According to DFT-LDA, tetragonal BaSrZr2O6 (P4/mmm, tetragonal) (ε_biax = -4.5% in the (001) plane, all other strains zero) has a calculated band gap of 3.3 eV.
According to AM05+U, gamma-Co2SiO4 has a calculated band gap of 0.0 eV.
At the HSE06 hybrid DFT level, monoclinic ordered Sn0.125Si0.875 (Pm, monoclinic) shows a calculated band gap of 0.5 eV.
At the HSE06@PBE level, a 2D form of GeS shows a calculated band gap of 2.4 eV.